Simulation summary

[LC-ωPBE-D3(BJ)/SMD//B3LYP-D4] aqueous cleavage of the Ti-N bond of Ti(NH2)3-NHTi(NH2)3 (a cluster model of a nitrogen-rich nitride of Ti) by acid hydrolysis with H3O⁺, hydrolytic pathway, 1 M etchant, 3 added explicit waters (remark: this method missed its lab check; includes the metal's uptake of water; the metal may hold too few waters; forms with a further bridge, which can be much lower, were left out): reactant-complex free energy at 25 °C, referenced to the free reactants = -544.7 kJ/mol, ΔG‡ (Ti–N cleavage, 25 °C, vs. separated reactants) = -493.6 kJ/mol, relative free energy of the product complex (PC) at 25 °C, with the sum of the isolated reactants set to zero = -536.4 kJ/mol
[DLPNO-CCSD(T)/CBS//B3LYP-D4 plus ωB97M-V/SMD solvation] the aqueous cleavage of the Si-O bond of Si(OH)2F-OSiH3 (a cluster model of SiO2) by F⁻, 4 further explicit waters, etchant at 1 mol/L, associative path (remark: this method missed its lab check): reactant-complex free energy at 25 °C, referenced to the free reactants = 5.0 kJ/mol, Gibbs energy of activation Δ‡G for TS1 measured from the isolated reactants (formation of the Si-F bond, 25 °C) = 21.8 kJ/mol, free energy ΔG of the reaction intermediate referenced to infinitely separated reactants (adduct, 25 °C) = 0.0 kJ/mol, ΔG_TS2 relative to the free reactants (Si-O breaking, T = 25 °C) = 61.9 kJ/mol, relative free energy of the product complex (PC) at 25 °C, with the sum of the isolated reactants set to zero = 24.2 kJ/mol
[ωB97M-V/SMD//B3LYP-D4] OH⁻-mediated Hf–O bond scission in the HfO2 model cluster Hf(OH)F2-OHf(OH)3 in water, hydrolytic pathway, 1 M etchant, 3 added explicit waters (remark: this method missed its lab check; includes the metal's uptake of water; the metal may hold too few waters; forms with a further bridge, which can be much lower, were left out): reactant-complex free energy at 25 °C, referenced to the free reactants = -178.3 kJ/mol, ΔG‡ (Hf–O cleavage, 25 °C, vs. separated reactants) = -113.4 kJ/mol, relative free energy of the product complex (PC) at 25 °C, with the sum of the isolated reactants set to zero = -125.4 kJ/mol
[r2SCAN-D4/SMD//B3LYP-D4] wet-etch reaction in which aqueous HF2⁻ breaks the Si-Si bond of silicon modeled as a Si(SiH3)(OH)2-SiH3 cluster, no further explicit waters, etchant at 1 mol/L, associative path (remark: this method missed its lab check; with so few waters the separated reactants lie too high, so the etchant seems too reactive): reactant-complex free energy at 25 °C, referenced to the free reactants = -12.2 kJ/mol, Gibbs energy of activation Δ‡G for TS1 measured from the isolated reactants (formation of the Si-F bond, 25 °C) = 23.8 kJ/mol, free energy ΔG of the reaction intermediate referenced to infinitely separated reactants (adduct, 25 °C) = 10.6 kJ/mol, ΔG(25 °C) for separated reactants → TS2 (2 H transfers accompanying Si–Si cleavage) = 32.8 kJ/mol, relative free energy of the product complex (PC) at 25 °C, with the sum of the isolated reactants set to zero = -129.7 kJ/mol
[PBE0-D3(BJ)/SMD//B3LYP-D4] HF2⁻-mediated Si–Ge bond scission in the SiGe model cluster Si(OH)3-Ge(GeH3)3 in water, explicit solvation by 3 further H2O, 1 mol dm⁻³ etchant, by an associative mechanism (remark: this method missed its lab check): reactant-complex free energy at 25 °C, referenced to the free reactants = -2.0 kJ/mol, Gibbs energy of activation Δ‡G for TS1 measured from the isolated reactants (formation of the Si-F bond, 25 °C) = 55.4 kJ/mol, Gibbs free energy at 25 °C of adduct intermediate Int1 referenced to the infinitely separated reactants = 28.9 kJ/mol, ΔG_TS2 relative to the free reactants (Si-Ge breaking, T = 25 °C) = 29.1 kJ/mol, Gibbs free energy change at 25 °C from the separated reactants to the second intermediate, with the bond broken and a new group bonded to the central atom = -9.7 kJ/mol, Gibbs energy ΔG of transition state 3 (involving 3 hydrogen transfers) at 25 °C referenced to the reactants at infinite separation = 17.3 kJ/mol
[r2SCAN-D4/SMD//B3LYP-D4] cleavage of the Si–Si bond in the Si cluster model Si(OH)3-SiF3 by aqueous F⁻, explicit solvation by 3 further H2O, 1 mol dm⁻³ etchant, by an associative mechanism (remark: this method missed its lab check): reactant-complex free energy at 25 °C, referenced to the free reactants = -5.3 kJ/mol, Gibbs energy of activation Δ‡G for TS1 measured from the isolated reactants (formation of the Si-F bond, 25 °C) = 20.1 kJ/mol, Gibbs free energy at 25 °C of adduct intermediate Int1 referenced to the infinitely separated reactants = -9.8 kJ/mol, Gibbs free energy of TS2 (Si–Si bond cleavage) relative to the separated reactants at 25 °C = 11.9 kJ/mol, Gibbs free energy change at 25 °C from the separated reactants to the second intermediate, with the bond broken and a new group bonded to the central atom = -19.9 kJ/mol, ΔG‡ of TS3 for Si–O formation with H transfer at 25 °C, measured from the separated reactants = -27.2 kJ/mol
[ωB97M-V/C-PCM//B3LYP-D4] HF2⁻-mediated Al–O bond scission in the Al2O3 model cluster AlCl2(H2O)-OAl(OH)2(H2O) in water, pathway with the entering group first bound to the metal, at 1 M etchant with 3 more explicit waters (remark: this method missed its lab check; includes the metal's uptake of water; the metal may hold too few waters; forms with a further bridge, which can be much lower, were left out): reactant-complex free energy at 25 °C, referenced to the free reactants = -59.3 kJ/mol, G_rel of the Al–F bond-forming, H-transfer transition state TS1 (25 °C, zero at separated reactants) = -34.3 kJ/mol, Gibbs free energy at 25 °C of intermediate Int1 (after the metal binds a new ligand other than water, before bond cleavage) referenced to the infinitely separated reactants = -92.8 kJ/mol, Gibbs free energy of TS2 (Al–F bond formation with H transfer) relative to the separated reactants at 25 °C = -50.7 kJ/mol, relative free energy of the bond-intact second intermediate bearing a new non-aqua ligand on the metal (25 °C, sum of isolated reactants set to zero) = -115.5 kJ/mol, ΔG(separated reactants → Al-O cleavage TS3) at 25 °C = -72.6 kJ/mol
[PBE0-D3(BJ)/SMD//B3LYP-D4] Si–Si bond oxidation by H2O2 in water (Si(OH)3-Si(SiH3)2GeH3 cluster model of SiGe), 3 additional explicit water molecules, 1 M etchant, stepwise oxidation (remark: this method missed its lab check): reactant-complex free energy at 25 °C, referenced to the free reactants = 7.9 kJ/mol, free energy ΔG of the reaction intermediate referenced to infinitely separated reactants (adduct, 25 °C) = 65.1 kJ/mol, ΔG‡ of TS2 for Si–O formation with Si–Si cleavage, O–O cleavage and H transfer at 25 °C, measured from the separated reactants = 86.4 kJ/mol, relative free energy of the product complex (PC) at 25 °C, with the sum of the isolated reactants set to zero = -480.0 kJ/mol
[ωB97M-V/SMD//B3LYP-D4] the aqueous cleavage of the Ge-Ge bond of Ge(GeH3)(OH)2-GeH3 (a cluster model of germanium) by water, no further explicit waters, etchant at 1 mol/L, direct path with no adduct (remark: this method missed its lab check): reactant-complex free energy at 25 °C, referenced to the free reactants = 9.7 kJ/mol, free-energy level of the transition state relative to the separated reactants, Ge-O bond making with Ge-Ge scission and H transfer, 25 °C = 163.2 kJ/mol, relative free energy of the product complex (PC) at 25 °C, with the sum of the isolated reactants set to zero = 1.4 kJ/mol
[r2SCAN-D4/SMD//B3LYP-D4] the aqueous cleavage of the Si-F bond of Si(OH)3-F by acid hydrolysis with H3O⁺, 6 further explicit waters, etchant at 1 mol/L, associative path (remark: this method missed its lab check; probably too high, as the hydronium must stay beside the bond): reactant-complex free energy at 25 °C, referenced to the free reactants = 12.7 kJ/mol, Gibbs energy of activation Δ‡G for TS1 measured from the isolated reactants (formation of the Si-O bond, 25 °C) = 45.5 kJ/mol, Gibbs free energy at 25 °C of adduct intermediate Int1 referenced to the infinitely separated reactants = 31.2 kJ/mol, G_rel of intermediate 2 (adduct, 25 °C, reference: reactants at infinite separation) = 42.1 kJ/mol, Gibbs free energy of the third transition state (Si–F cleavage with 2 H transfers) relative to the separated reactants at 25 °C = 64.7 kJ/mol, relative free energy of the product complex (PC) at 25 °C, with the sum of the isolated reactants set to zero = 35.7 kJ/mol
[ωB97M-V/SMD//B3LYP-D4] the aqueous oxidation of the Si-H bond of SiF3-H by H2O2 with HF, 3 further explicit waters, etchant at 1 mol/L, its parts already together, multistep oxidation (remark: this method missed its lab check): reactant-complex free energy at 25 °C, referenced to the free reactants = 23.8 kJ/mol, G_rel of the Si–O bond-forming, H-transfer transition state TS1 (25 °C, zero at separated reactants) = 36.6 kJ/mol, free energy ΔG of the reaction intermediate referenced to infinitely separated reactants (adduct, 25 °C) = 24.7 kJ/mol, free energy of the second transition state (formation of the H-O bond with cleavage of the Si-H and O-O bonds) with respect to the isolated reactants at 25 °C = 80.2 kJ/mol, relative free energy of the product complex (PC) at 25 °C, with the sum of the isolated reactants set to zero = -480.2 kJ/mol
[LC-ωPBE-D3(BJ)/SMD//B3LYP-D4] silicon oxidation by aqueous H2O2 in the cluster approximation (Si-Si bond of SiF3-SiH2OH), 3 additional explicit water molecules, 1 M etchant, stepwise oxidation (remark: this method missed its lab check): reactant-complex free energy at 25 °C, referenced to the free reactants = 25.1 kJ/mol, Gibbs energy of activation Δ‡G for TS1 measured from the isolated reactants (formation of the Si-O bond, 25 °C) = 33.1 kJ/mol, Gibbs free energy at 25 °C of adduct intermediate Int1 referenced to the infinitely separated reactants = 29.3 kJ/mol, G_rel of intermediate 2 (adduct, 25 °C, reference: reactants at infinite separation) = 23.5 kJ/mol, Gibbs energy of the third transition state relative to the separated reactants (2 Si-O bonds form, Si-Si breaks, O-O breaks and H transfer, 25 °C) = 68.2 kJ/mol, relative free energy of the product complex (PC) at 25 °C, with the sum of the isolated reactants set to zero = -552.8 kJ/mol
[r2SCAN-D4/SMD//B3LYP-D4] the aqueous cleavage of the Ta-O bond of TaO(OH)2-OTaO(OH)2 (a cluster model of Ta2O5) by HF2⁻, 2 further explicit waters, etchant at 1 mol/L, a path on which the metal first binds the new group (remark: this method missed its lab check; includes the metal's uptake of water; the metal may hold too few waters; forms with a further bridge, which can be much lower, were left out): reactant-complex free energy at 25 °C, referenced to the free reactants = -51.5 kJ/mol, Gibbs free energy at 25 °C of intermediate Int1 (after the metal binds a new ligand other than water, before bond cleavage) referenced to the infinitely separated reactants = -103.8 kJ/mol, Gibbs energy at 25 °C of the second transition state, where the tantalum–fluorine bond forms, referenced to infinitely separated reactants = -94.0 kJ/mol, relative free energy of the bond-intact second intermediate bearing a new non-aqua ligand on the metal (25 °C, sum of isolated reactants set to zero) = -148.3 kJ/mol, ΔG(separated reactants → Ta-O cleavage TS3) at 25 °C = -81.3 kJ/mol, relative free energy of the product complex (PC) at 25 °C, with the sum of the isolated reactants set to zero = -106.3 kJ/mol
[ωB97M-V/C-PCM//B3LYP-D4] H3PO4-promoted aqueous hydrolysis of the Si-Si bond of SiH2F-SiH3 (Si cluster model), explicit solvation by 3 further H2O, 1 mol dm⁻³ etchant, by an associative mechanism (remark: this method missed its lab check): reactant-complex free energy at 25 °C, referenced to the free reactants = 33.4 kJ/mol, G_rel of the Si–O bond-forming, H-transfer transition state TS1 (25 °C, zero at separated reactants) = 100.5 kJ/mol, Gibbs free energy at 25 °C of adduct intermediate Int1 referenced to the infinitely separated reactants = 70.8 kJ/mol, Gibbs free energy change at 25 °C from the separated reactants to the second intermediate, with the bond broken and a new group bonded to the central atom = 97.7 kJ/mol, relative free energy of the product complex (PC) at 25 °C, with the sum of the isolated reactants set to zero = -84.6 kJ/mol
[ωB97M-V/C-PCM//B3LYP-D4] the aqueous cleavage of the Si-O bond of SiF-O at a bridgehead of the cage Si(OSiH2O)3SiH (a cluster model of SiO2) by HF, 3 further explicit waters, etchant at 1 mol/L, associative path (remark: this method missed its lab check): reactant-complex free energy at 25 °C, referenced to the free reactants = 36.9 kJ/mol, G_rel of the Si–F bond-forming, H-transfer transition state TS1 (25 °C, zero at separated reactants) = 63.7 kJ/mol, Gibbs free energy at 25 °C of adduct intermediate Int1 referenced to the infinitely separated reactants = 51.8 kJ/mol, G_rel of intermediate 2 (adduct, 25 °C, reference: reactants at infinite separation) = 42.3 kJ/mol, ΔG(separated reactants → Si-O cleavage TS3) at 25 °C = 42.0 kJ/mol, relative free energy of the product complex (PC) at 25 °C, with the sum of the isolated reactants set to zero = 16.6 kJ/mol
[ωB97M-V/C-PCM//B3LYP-D4] aqueous-phase rupture of the Ta–O linkage in TaO(OH)2-OTaO(OH)2, a cluster mimicking Ta2O5, by HF2⁻ in the presence of NH4⁺, with 3 extra waters treated explicitly, 1 mol L⁻¹ preassembled etchant, metal first coordinates the incoming group (remark: this method missed its lab check; includes the metal's uptake of water; the metal may hold too few waters; forms with a further bridge, which can be much lower, were left out): reactant-complex free energy at 25 °C, referenced to the free reactants = -108.9 kJ/mol, Gibbs free energy at 25 °C of intermediate Int1 (after the metal binds a new ligand other than water, before bond cleavage) referenced to the infinitely separated reactants = -187.8 kJ/mol, Gibbs energy ΔG of transition state 3 (involving 2 hydrogen transfers) at 25 °C referenced to the reactants at infinite separation = -157.1 kJ/mol, free-energy change from the separated reactants to the third intermediate at 25 °C (scissile bond intact, incoming non-water group coordinated to the metal) = -190.8 kJ/mol, relative free energy of the product complex (PC) at 25 °C, with the sum of the isolated reactants set to zero = -188.6 kJ/mol
[DLPNO-CCSD(T)/CBS//B3LYP-D4 plus ωB97M-V/SMD solvation] reaction of aqueous OH⁻ with the SiF3–SbH2 cluster (Sb-doped Si model) breaking the Si–Sb bond, explicit solvation by 3 further H2O, 1 mol dm⁻³ etchant, by an associative mechanism (remark: this method missed its lab check): reactant-complex free energy at 25 °C, referenced to the free reactants = 36.0 kJ/mol, Gibbs free energy at 25 °C of adduct intermediate Int1 referenced to the infinitely separated reactants = -59.3 kJ/mol, ΔG_TS2 relative to the free reactants (Si-Sb breaking, T = 25 °C) = -35.1 kJ/mol, Gibbs free energy change at 25 °C from the separated reactants to the second intermediate, with the bond broken and a new group bonded to the central atom = -57.3 kJ/mol, relative Gibbs energy of IM3 at 25 °C (bond broken, new group bound to the center, separated reactants = 0) = -39.1 kJ/mol, fourth transition-state free energy with respect to infinitely separated reactants (hydrogen transfer, 25 °C) = -27.2 kJ/mol
[ωB97M-V/C-PCM//B3LYP-D4] F⁻ attack on a SiF3-OSi(OH)3 cluster representing SiO2 with Si–O bond rupture in aqueous medium, explicit solvation by 6 further H2O, 1 mol dm⁻³ etchant, by an associative mechanism (remark: this method missed its lab check): reactant-complex free energy at 25 °C, referenced to the free reactants = -6.3 kJ/mol, Gibbs energy of activation Δ‡G for TS1 measured from the isolated reactants (formation of the Si-F bond, 25 °C) = 6.0 kJ/mol, Gibbs free energy at 25 °C of adduct intermediate Int1 referenced to the infinitely separated reactants = -49.2 kJ/mol, Gibbs energy at 25 °C of the second transition state, where the silicon–oxygen bond forms, referenced to infinitely separated reactants = -31.4 kJ/mol, G_rel of intermediate 2 (adduct, 25 °C, reference: reactants at infinite separation) = -48.4 kJ/mol, relative Gibbs energy of intermediate 3 (adduct, 25 °C, separated reactants = 0) = -20.1 kJ/mol
[ωB97M-V/C-PCM//B3LYP-D4] HO2⁻-mediated oxidation of the Si-Si bond of SiH3-SiH3 (cluster model for Si) in water, 4 additional explicit water molecules, 1 M etchant, stepwise oxidation (remark: this method missed its lab check): reactant-complex free energy at 25 °C, referenced to the free reactants = 20.2 kJ/mol, Gibbs energy of activation Δ‡G for TS1 measured from the isolated reactants (formation of the Si-O bond, 25 °C) = 24.4 kJ/mol, free energy ΔG of the reaction intermediate referenced to infinitely separated reactants (adduct, 25 °C) = 13.5 kJ/mol, ΔG‡ of TS2 for Si–O formation with Si–Si cleavage, O–O cleavage and H transfer at 25 °C, measured from the separated reactants = 50.8 kJ/mol, relative free energy of the product complex (PC) at 25 °C, with the sum of the isolated reactants set to zero = -512.4 kJ/mol
[LC-ωPBE-D3(BJ)/SMD//B3LYP-D4] aqueous-phase rupture of the Mo–O linkage in MoO2(OH)-OMoO2OH, a cluster mimicking MoO3, by HF2⁻ in the presence of NH4⁺, with 3 extra waters treated explicitly, 1 mol L⁻¹ preassembled etchant, metal first coordinates the incoming group (remark: this method missed its lab check; includes the metal's uptake of water; the metal may hold too few waters; forms with a further bridge, which can be much lower, were left out): reactant-complex free energy at 25 °C, referenced to the free reactants = -1.2 kJ/mol, ΔG of the intermediate vs. separated reactants (bond intact, new ligand other than H2O on the metal, 25 °C) = -31.3 kJ/mol, relative free energy of the product complex (PC) at 25 °C, with the sum of the isolated reactants set to zero = -2.6 kJ/mol
[PBE0-D3(BJ)/SMD//B3LYP-D4] aqueous cleavage of the Si-O bond of Si(OH)F2-OH by two HF, 3 additional explicit water molecules, 1 M preassociated etchant, associative pathway (remark: this method missed its lab check): reactant-complex free energy at 25 °C, referenced to the free reactants = 12.5 kJ/mol, free energy of TS1 with respect to the isolated reactants at 25 °C (Si–F formation with 2 H transfers) = 42.9 kJ/mol, Gibbs free energy at 25 °C of adduct intermediate Int1 referenced to the infinitely separated reactants = 11.2 kJ/mol, G_rel of intermediate 2 (adduct, 25 °C, reference: reactants at infinite separation) = 12.6 kJ/mol, ΔG(separated reactants → Si-O cleavage TS3) at 25 °C = 38.5 kJ/mol, relative free energy of the product complex (PC) at 25 °C, with the sum of the isolated reactants set to zero = -11.1 kJ/mol
[LC-ωPBE-D3(BJ)/SMD//B3LYP-D4] Al–O bond-breaking reaction between HF2⁻ and Al(OH)2(H2O)-OSi(OH)3 (aluminum silicate in the cluster approximation) under aqueous conditions, pathway with the entering group first bound to the metal, at 1 M etchant with 3 more explicit waters (remark: this method missed its lab check; includes the metal's uptake of water; the metal may hold too few waters; forms with a further bridge, which can be much lower, were left out): reactant-complex free energy at 25 °C, referenced to the free reactants = -20.3 kJ/mol
[LC-ωPBE-D3(BJ)/SMD//B3LYP-D4] aqueous oxidation of the Si-Si bond of SiH(OSiH3)2-SiH3 (a cluster model of silicon's native oxide) by H2SO5, 3 additional explicit water molecules, 1 M preassociated etchant, single-step oxidation (remark: this method missed its lab check): reactant-complex free energy at 25 °C, referenced to the free reactants = 26.5 kJ/mol, Gibbs energy barrier ΔG‡ from separated reactants, Si-Si and O-O rupture with 2 Si-O bonds formed and 2 H transfers, 25 °C = 96.2 kJ/mol, relative free energy of the product complex (PC) at 25 °C, with the sum of the isolated reactants set to zero = -521.3 kJ/mol
[PBE0-D3(BJ)/SMD//B3LYP-D4] the aqueous cleavage of the Ge-Ge bond of Ge(OH)2-Ge on an edge of a ten-atom cage cut from germanium and capped with H, as on a (100) face (a cluster model of germanium) by OH⁻, 3 further explicit waters, etchant at 1 mol/L, associative path (remark: this method missed its lab check): reactant-complex free energy at 25 °C, referenced to the free reactants = 1.0 kJ/mol, Gibbs energy of activation Δ‡G for TS1 measured from the isolated reactants (formation of the Ge-O bond, 25 °C) = 41.7 kJ/mol, Gibbs free energy at 25 °C of adduct intermediate Int1 referenced to the infinitely separated reactants = 38.0 kJ/mol, Gibbs free energy of TS2 (Ge–Ge bond cleavage) relative to the separated reactants at 25 °C = 57.9 kJ/mol, Gibbs free energy change at 25 °C from the separated reactants to the second intermediate, with the bond broken and a new group bonded to the central atom = 31.9 kJ/mol, G(TS3, H transfer) − G(isolated reactants) at 25 °C = 74.1 kJ/mol
[LC-ωPBE-D3(BJ)/SMD//B3LYP-D4] Si-Ge bond oxidation in an aqueous medium with ClO⁻ as the oxidant (SiGe represented by a SiH(GeH3)(OH)-GeH3 cluster), concerted oxidation with 3 additional explicit waters, etchant concentration 1 mol L⁻¹ (remark: this method missed its lab check): reactant-complex free energy at 25 °C, referenced to the free reactants = 19.5 kJ/mol, Gibbs energy of the transition state relative to the separated reactants (Si-O forms, Ge-O forms, Si-Ge breaks and O-Cl breaks, 25 °C) = 47.3 kJ/mol, relative free energy of the product complex (PC) at 25 °C, with the sum of the isolated reactants set to zero = -410.6 kJ/mol
[ωB97M-V/SMD//B3LYP-D4] the aqueous cleavage of the Si-Si bond of SiH(OH)-SiH2 in the ring SiH(OH)(SiH2)5 (a cluster model of amorphous silicon) by OH⁻, 3 further explicit waters, etchant at 1 mol/L, associative path (remark: this method missed its lab check): reactant-complex free energy at 25 °C, referenced to the free reactants = -16.0 kJ/mol, Gibbs energy of activation Δ‡G for TS1 measured from the isolated reactants (formation of the Si-O bond, 25 °C) = 38.0 kJ/mol, Gibbs free energy at 25 °C of adduct intermediate Int1 referenced to the infinitely separated reactants = 6.7 kJ/mol, Gibbs free energy of TS2 (Si–Si bond cleavage) relative to the separated reactants at 25 °C = 7.8 kJ/mol, Gibbs free energy change at 25 °C from the separated reactants to the second intermediate, with the bond broken and a new group bonded to the central atom = -17.6 kJ/mol, G(TS3, H transfer) − G(isolated reactants) at 25 °C = -7.4 kJ/mol
[ωB97M-V/SMD//B3LYP-D4] the aqueous cleavage of the In-N bond of InF2(H2O)-NHIn(OH)2(H2O) (a cluster model of InN) by acid hydrolysis with H3O⁺, 3 further explicit waters, etchant at 1 mol/L, hydrolysis (remark: this method missed its lab check; includes the metal's uptake of water; the metal may hold too few waters; forms with a further bridge, which can be much lower, were left out): reactant-complex free energy at 25 °C, referenced to the free reactants = -82.7 kJ/mol, Gibbs energy of the transition state relative to the separated reactants (In-N breaking and H transfer, 25 °C) = -6.0 kJ/mol, relative free energy of the product complex (PC) at 25 °C, with the sum of the isolated reactants set to zero = -81.2 kJ/mol
[r2SCAN-D4/SMD//B3LYP-D4] NH2O⁻-mediated Si–Ge bond scission in the SiGe model cluster Si(GeH3)3-GeH3 in water, explicit solvation by 3 further H2O, 1 mol dm⁻³ etchant, by an associative mechanism (remark: this method missed its lab check): reactant-complex free energy at 25 °C, referenced to the free reactants = 25.1 kJ/mol, Gibbs energy of activation Δ‡G for TS1 measured from the isolated reactants (formation of the Si-O bond, 25 °C) = 37.2 kJ/mol, Gibbs free energy at 25 °C of adduct intermediate Int1 referenced to the infinitely separated reactants = 13.7 kJ/mol, Gibbs free energy change at 25 °C from the separated reactants to the second intermediate, with the bond broken and a new group bonded to the central atom = 43.3 kJ/mol, G(TS3, H transfer) − G(isolated reactants) at 25 °C = 70.4 kJ/mol, relative free energy of the product complex (PC) at 25 °C, with the sum of the isolated reactants set to zero = -24.9 kJ/mol
[ωB97M-V/SMD//B3LYP-D4] aqueous-phase hydrolysis of the Ti-O linkage by H3O⁺ in the Ti(OH)3-OTi(OH)3 cluster representing TiO2, hydrolytic pathway, 1 M etchant, 2 added explicit waters (remark: this method missed its lab check; includes the metal's uptake of water; the metal may hold too few waters; forms with a further bridge, which can be much lower, were left out): reactant-complex free energy at 25 °C, referenced to the free reactants = -26.6 kJ/mol, ΔG‡ (Ti–O cleavage, 25 °C, vs. separated reactants) = 5.2 kJ/mol, relative free energy of the product complex (PC) at 25 °C, with the sum of the isolated reactants set to zero = 2.3 kJ/mol
[PBE0-D3(BJ)/SMD//B3LYP-D4] water attack on cluster-modeled ZrO2 (Zr(OH)3-OZr(OH)3) with Zr-O bond rupture in aqueous solution, without additional explicit water molecules, etchant 1 mol L⁻¹, hydrolysis route (remark: this method missed its lab check; includes the metal's uptake of water; the metal may hold too few waters; forms with a further bridge, which can be much lower, were left out): reactant-complex free energy at 25 °C, referenced to the free reactants = -11.6 kJ/mol, ΔG‡ (Zr–O cleavage, 25 °C, vs. separated reactants) = 41.3 kJ/mol, relative free energy of the product complex (PC) at 25 °C, with the sum of the isolated reactants set to zero = 28.0 kJ/mol
[r2SCAN-D4/SMD//B3LYP-D4] splitting of the germanium–oxygen bond of Ge(OH)3-OSiH3, a cluster mimicking the oxide formed from SiGe, by a water molecule in aqueous solution, no further explicit waters, etchant at 1 mol/L, direct path with no adduct (remark: this method missed its lab check): reactant-complex free energy at 25 °C, referenced to the free reactants = 8.9 kJ/mol, transition-state Gibbs energy measured from the separated reactants, for formation of one Ge-O bond, breaking of another and transfer of H, 25 °C = 93.0 kJ/mol, relative free energy of the product complex (PC) at 25 °C, with the sum of the isolated reactants set to zero = 21.0 kJ/mol
[r2SCAN-D4/SMD//B3LYP-D4] cleavage of the scandium-nitrogen (Sc-N) bond of the ScN model cluster Sc(OH)F(H2O)-NHSc(OH)2(H2O) by H2O2 in water, the O-O bond of H2O2 remaining whole, pathway with the entering group first bound to the metal, at 1 M etchant with 3 more explicit waters (remark: this method missed its lab check; includes the metal's uptake of water; the metal may hold too few waters; forms with a further bridge, which can be much lower, were left out): reactant-complex free energy at 25 °C, referenced to the free reactants = -79.8 kJ/mol, G_rel of the Sc–O bond-forming, H-transfer transition state TS1 (25 °C, zero at separated reactants) = -52.6 kJ/mol, ΔG of the intermediate vs. separated reactants (bond intact, new ligand other than H2O on the metal, 25 °C) = -99.5 kJ/mol, Gibbs free energy ΔG at 25 °C of the second transition state, in which the Sc–N bond breaks and H is transferred, referenced to infinitely separated reactants = -60.9 kJ/mol, relative free energy of the product complex (PC) at 25 °C, with the sum of the isolated reactants set to zero = -163.8 kJ/mol